Compound; Space group; Case; Functional; Remark; Result
orthorhombic K2Li2SnTe4; No. 42; ε_biax = +3.6% in the (001) plane, all other strains zero; DFT-PBEsol; doubtful; "mean electronic relative permittivity 6.551; long-wavelength refractive index (mean over directions) 2.559"
wurtzite-derived Zn2PN3; -; -1% (010) biaxial strain; r2SCAN+D4; -; "mean electronic relative permittivity 5.001; long-wavelength refractive index (mean over directions) 2.236"
K2CaI2Br2; Cm; -; DFT-PBEsol; -; "mean electronic relative permittivity 3.252; long-wavelength refractive index (mean over directions) 1.803"
rhombohedral CaZnBr2; No. 166; -; DFT (r2SCAN); -; "mean electronic relative permittivity 3.052; long-wavelength refractive index (mean over directions) 1.747; birefringence (extraordinary less ordinary index) -0.160"